DFT results

Formula  Space group  Case  Functional  Remark  Bulk resistivity at room temperature [micro-ohm cm]  experiment
CsCl-type LiMg  -  -  GGA-PBEsol  -  6.8  -
VNb3N4  P-6m2  on the lattice of VW3N4  GGA-PBEsol  doubtful  27.7  -
body-centered tetragonal indium metal  -  +1.2% axial strain in the [100] direction  GGA-PBEsol  -  7.8  unstrained In (I4/mmm): resistivity = 8.75 μΩ cm (293 K)
HfZr2C3  I4/mmm, No. 139  in the HfTa2C3 lattice  GGA-PBEsol  -  9.7  -
fcc Ca  Fm-3m  -  r²SCAN  -  5.9  resistivity = 3.6 μΩ cm (298 K, conductivity)
TiMoGe4  P4/mmm, No. 123  -  GGA-PBEsol  -  20.4  -
NbMo2Al  P4/mmm  -  r²SCAN  -  35.1  -
TaW7  Im-3m  -  r²SCAN  -  4.5  -
face-centered cubic platinum  -  -  r²SCAN  -  10.4  resistivity = 10 μΩ cm (bulk)
cubic dimagnesium stannide  -  (001)-plane biaxial strain: +3%  GGA-PBEsol  doubtful  68.1  -
hcp yttrium  P63/mmc, No. 194  -  GGA-PBEsol  -  51.2  resistivity = 55.6 μΩ cm (hcp, 298 K)
hcp elemental magnesium  -  -  GGA-PBEsol  -  3.8  resistivity = 4.46 μΩ cm (hcp, 293 K)